mercury bismuth antimonide (HgBiSb) in P21/m, no. 11 by r2SCAN+rVV10 → Fermi-level DOS projected onto Hg 5d orbitals (per eV per Hg atom) 0.003, Fermi-level DOS projected onto Bi 6s orbitals (per eV per Bi atom) 0.015, Fermi-level DOS projected onto Bi 6p orbitals (per eV per Bi atom) 0.22, Fermi-level DOS projected onto Sb 5s orbitals (per eV per Sb atom) 0.024, Fermi-level DOS projected onto Sb 5p orbitals (per eV per Sb atom) 0.20
intermetallic La2IrCu in P21/m, no. 11 by DFT (r2SCAN) → electronic density of states at the Fermi level N(EF) 0.74 per eV per atom